Computed values

Formula; Case; Method; Remark; Energy relative to the polar form [meV per 5-atom cell]
monolayer α-In₂Se₃; at -1% biaxial strain, in a form with sixfold metals and the middle anion moved along a lattice vector, on the polar form's lattice; DFT-r2SCAN; not checked against measurements; 31.05
Ga₂Se₃ (monolayer, structure type α-In₂Se₃); at -2% biaxial strain, in a form with sixfold metals and the middle anion moved along a lattice vector, on the polar form's lattice; DFT (LDA); "not checked against measurements; the gap closes away from the polar form, so it's sensitive to the k-mesh"; 80.61
an α-In2Se3-type monolayer of In2S3; at +2% biaxial strain, in a form with sixfold metals and the middle anion moved along a lattice vector, on the polar form's lattice; DFT-PBEsol; not checked against measurements; 28.64
Ga₂S₃ (monolayer, structure type α-In₂Se₃); at +1% biaxial strain, in a form with sixfold metals and the middle anion centred (AbCaB), on the polar form's lattice; r2SCAN+rVV10; not checked against measurements; 485.25